First-principles data

According to r2SCAN+rVV10, a Hf atom occupying a Mg lattice site in MgZnSe$_2$ in P$\bar{4}$m2 (ordered alloy) has a r$_{min}$(Hf–Se), charge state q = +2 of 2.54 Å, a displacement of Hf from the lattice site in charge state +2 of 0.01 Å, a r$_{min}$(Hf–Se), charge state q = +1 of 2.59 Å, a displacement of Hf from the lattice site in charge state +1 of 0.00 Å, a r$_{min}$(Hf–Se), charge state q = 0 of 2.54 Å and a displacement of Hf from the lattice site in charge state 0 of 0.39 Å.